Simulation summary

We ran rVV10 on C7H3F2N (P21/m, #11) (under 3 GPa) (remark: doubtful) and found that its hole mass (harmonic mean over directions) is 2.466 m_e.